Computed values

Cp2Ru on the clean RuAl(110) surface, molecular adsorption, coverage 1.00 nm⁻² | rev-vdW-DF2 (remark: partly dissociated, with a bond stretched by over 18%; at best metastable, as a reacted form is lower in r2SCAN+rVV10) | shortest Ru–Ru adsorbate–surface bond 2.45 Å